First-principles data

## wurtzite aluminum nitride in P6<sub>3</sub>mc, hexagonal, N vacancy paired with Si at the Al position, μ<sub>tot</sub>(q = -2) = 0 μB, μ<sub>tot</sub>(q = -3) = 1 μB
r2SCAN meta-GGA results
remark: one charge is never the lowest (negative U); such values missed their lab check
lattice relaxation energy in charge state -2, starting from the relaxed structure of charge state -3: 0.99 eV
lattice relaxation energy in charge state -3, starting from the relaxed structure of charge state -2: 1.09 eV

## InGaZnO4 in P2/m, W on In's site next to a vacancy of Ga, with its cations ordered, on the In site with 6 O neighbours at a mean 2.19 Å, net spin 1 μB at charge +1 and 0 μB at charge 0, in a metastable form at charge +1
HSE06 hybrid DFT results
remark: the same atoms are lower as another defect; such values missed their lab check
lattice relaxation energy in charge state +1, starting from the relaxed structure of charge state 0: 0.79 eV
electron–phonon coupling strength (Huang–Rhys factor) in charge state +1, from the geometry of charge state 0: 29
ħΩ (charge +1, +1/0 configuration coordinate): 21 meV
lattice relaxation energy in charge state 0, starting from the relaxed structure of charge state +1: 1.16 eV
electron–phonon coupling strength (Huang–Rhys factor) in charge state 0, from the geometry of charge state +1: 37
ħΩ (charge 0, +1/0 configuration coordinate): 27 meV

## diamond cubic Si in Fd-3m, In on Si's site next to Zn on Si's site, net spin 1 μB at charge 0 and 0 μB at charge -1
HISS results
remark: such values missed their lab check
lattice relaxation energy in charge state 0, starting from the relaxed structure of charge state -1: 0.08 eV
electron–phonon coupling strength (Huang–Rhys factor) in charge state 0, from the geometry of charge state -1: 3.2
ħΩ (charge 0, 0/-1 configuration coordinate): 24 meV
lattice relaxation energy in charge state -1, starting from the relaxed structure of charge state 0: 0.13 eV
electron–phonon coupling strength (Huang–Rhys factor) in charge state -1, from the geometry of charge state 0: 4.5
ħΩ (charge -1, 0/-1 configuration coordinate): 30 meV

## cubic BAs in F-43m, Ti on B's site, net spin 0 μB at charge +1 and 1 μB at charge 0, in a metastable form at charge 0
HSE06 hybrid DFT results
remark: it has rearranged away from the named sites; such values missed their lab check
lattice relaxation energy in charge state +1, starting from the relaxed structure of charge state 0: 0.18 eV
electron–phonon coupling strength (Huang–Rhys factor) in charge state +1, from the geometry of charge state 0: 10
ħΩ (charge +1, +1/0 configuration coordinate): 19 meV
lattice relaxation energy in charge state 0, starting from the relaxed structure of charge state +1: 0.13 eV
electron–phonon coupling strength (Huang–Rhys factor) in charge state 0, from the geometry of charge state +1: 8.0
ħΩ (charge 0, +1/0 configuration coordinate): 16 meV

## BN in F-43m, Ni on B's site, net spin 2 μB at charge +1 and 3 μB at charge 0
HISS results
remark: such values missed their lab check
lattice relaxation energy in charge state +1, starting from the relaxed structure of charge state 0: 0.38 eV
electron–phonon coupling strength (Huang–Rhys factor) in charge state +1, from the geometry of charge state 0: 3.7
ħΩ (charge +1, +1/0 configuration coordinate): 81 meV
lattice relaxation energy in charge state 0, starting from the relaxed structure of charge state +1: 0.41 eV
electron–phonon coupling strength (Huang–Rhys factor) in charge state 0, from the geometry of charge state +1: 3.9
ħΩ (charge 0, +1/0 configuration coordinate): 88 meV

## 4H-SiC in P63mc, P on Si's site next to a vacancy of Si, on the hexagonal site of Si and the quasi-cubic site of Si, net spin 1 μB at charge -2 and 0 μB at charge -3
DD-r2SCAN results
remark: such values missed their lab check
lattice relaxation energy in charge state -2, starting from the relaxed structure of charge state -3: 0.40 eV
electron–phonon coupling strength (Huang–Rhys factor) in charge state -2, from the geometry of charge state -3: 5.3
ħΩ (charge -2, -2/-3 configuration coordinate): 69 meV
lattice relaxation energy in charge state -3, starting from the relaxed structure of charge state -2: 0.43 eV
electron–phonon coupling strength (Huang–Rhys factor) in charge state -3, from the geometry of charge state -2: 5.4
ħΩ (charge -3, -2/-3 configuration coordinate): 74 meV

## bixbyite In2O3 in Ia-3, Mg on In's site next to a vacancy of In, on the In site with 6 O neighbours at a mean 2.18 Å and the In site with 6 O neighbours at a mean 2.19 Å, net spin 0 μB at charge -2 and 1 μB at charge -3, in a metastable form at charge -2
HISS results
remark: one charge is never the lowest (negative U); a lower electronic state was found; the pair isn't bound at some charges; from an extrapolated curve; such values missed their lab check
lattice relaxation energy in charge state -3, starting from the relaxed structure of charge state -2: 4.78 eV

## monoclinic hafnium dioxide in P2<sub>1</sub>/c, monoclinic, Si at the Hf position paired with Si at the Hf position, μ<sub>tot</sub>(q = +1) = 1 μB, μ<sub>tot</sub>(q = 0) = 0 μB
HSE06 hybrid DFT results
remark: from an extrapolated curve; such values missed their lab check
lattice relaxation energy in charge state +1, starting from the relaxed structure of charge state 0: 1.26 eV
electron–phonon coupling strength (Huang–Rhys factor) in charge state +1, from the geometry of charge state 0: 38

## alpha-Al2O3 in R-3c, F on O's site next to interstitial H, net spin 0 μB at charge +2 and 1 μB at charge +1, in a metastable form at charge +2
HSE06 hybrid DFT results
remark: one charge is never the lowest (negative U); the pair isn't bound at some charges; from an extrapolated curve; such values missed their lab check
lattice relaxation energy in charge state +1, starting from the relaxed structure of charge state +2: 4.41 eV

## zinc blende GeSi, Pt at the Ge position
HSE06 hybrid DFT results
remark: unreliable, as a larger cell changes the relaxation energy greatly
reorganisation energy λ for hole capture by a centre of charge -1: 0.16 eV

## rutile titania in P4<sub>2</sub>/mnm, tetragonal, Mg at the Ti position, μ<sub>tot</sub>(q = -1) = 1 μB, μ<sub>tot</sub>(q = -2) = 0 μB
DD-r2SCAN results
remark: one charge is never the lowest (negative U); depends on the cell's size; from an extrapolated curve; such values missed their lab check
lattice relaxation energy in charge state -1, starting from the relaxed structure of charge state -2: 1.25 eV
electron–phonon coupling strength (Huang–Rhys factor) in charge state -1, from the geometry of charge state -2: 35

## zinc blende gallium(III) arsenide, As vacancy paired with O at the As position, net spin moment: 0 μB for charge +2, 1 μB for charge +1, metastable defect configuration for charge +2
r2SCAN meta-GGA results
remark: one charge is never the lowest (negative U); such values missed their lab check
lattice relaxation energy in charge state +2, starting from the relaxed structure of charge state +1: 0.46 eV
lattice relaxation energy in charge state +1, starting from the relaxed structure of charge state +2: 0.40 eV

## HZO in Pc, monoclinic, C at the O position, O site, 1 Hf + 2 Zr neighbours at a mean 2.11 Å, net moment 0 μB at charge 0 and 1 μB at charge -1, metastable form at charge -1
HISS results
remark: one charge is never the lowest (negative U); a lower electronic state was found; such values missed their lab check
lattice relaxation energy in charge state 0, starting from the relaxed structure of charge state -1: 1.48 eV

## monoclinic zirconium oxide in P2<sub>1</sub>/c, monoclinic, F at the O position, 3-fold Zr-coordinated O site, mean distance 2.09 Å, total magnetic moment 0 μB for q = +1 and 1 μB for q = 0
DD-r2SCAN results
remark: from an extrapolated curve; such values missed their lab check
lattice relaxation energy in charge state 0, starting from the relaxed structure of charge state +1: 0.68 eV
electron–phonon coupling strength (Huang–Rhys factor) in charge state 0, from the geometry of charge state +1: 14

## hexagonal gallium(III) nitride, F in an interstitial position paired with P at the N position, net spin moment: 0 μB for charge +3, 1 μB for charge +2, metastable defect configuration for charge +2
DD-r2SCAN results
remark: it has rearranged away from the named sites; one charge is never the lowest (negative U); from an extrapolated curve; such values missed their lab check
lattice relaxation energy in charge state +2, starting from the relaxed structure of charge state +3: 1.00 eV
electron–phonon coupling strength (Huang–Rhys factor) in charge state +2, from the geometry of charge state +3: 36